[DFT-r2SCAN] alpha-quartz SiO2 in P3221, Sn on Si's site next to interstitial Li, charge +1, atom: Li with 4 O at 1.96 to 1.97 Å and 1 Si at 2.57 Å, part of the defect: QTAIM atomic charge of Li in the ground state = 0.86 e
[DFT-r2SCAN] InP (indium phosphide) in F4̄3m, #216, C substituting for In at the P core of a 30° Shockley partial, Burgers vector 1/6⟨112⟩, line along ⟨110⟩, glide plane (111), core structure: glide set, with its core atoms paired along the line, one defect per 16.7 Å of line (remark: this method missed its lab check in Si): dislocation binding energy with the Fermi level at the middle of the band gap, positive if attractive, defect charge +1 in the bulk and 0 at the dislocation core = 1.01 eV, segregation energy to the dislocation for charge state +1, sign chosen so that positive means attraction = 0.52 eV, segregation energy to the dislocation for charge state 0, sign chosen so that positive means attraction = 1.22 eV, segregation energy to the dislocation for charge state -1, sign chosen so that positive means attraction = 1.56 eV
[r²SCAN+rVV10] free-standing (211) slab of antipolar orthorhombic (Pbca) HfO₂ with 5 cation layers, Miller indices referred to a 10.0 × 5.2 × 5.0 Å cell, under +1.5% biaxial strain, clean surfaces (remark: not checked against measurements): mean bond length in cation plane 1 from each surface, averaged over both sides = 2.116 Å, mean bond length in cation plane 2 from each surface, averaged over both sides = 2.142 Å, mean bond length in cation plane 3 from each surface, averaged over both sides = 2.143 Å
[transition-state theory on optB88-vdW//r²SCAN+rVV10] bare (111) face of rhodium, reaction BuSH → C4H9S* + H* (by C-H scission; BuSH = butanethiol), cell footprint 0.99 nm², gas pressure set to 10 Pa (remark: r2SCAN+rVV10 missed its lab check on sticking probabilities; a lower path may exist; its electronic state is in doubt; r2SCAN+rVV10's magnetism here may be an artefact; with estimated vibrations): log10[k(250 °C)/s⁻¹] for the adsorbed precursor state reacting = 7.0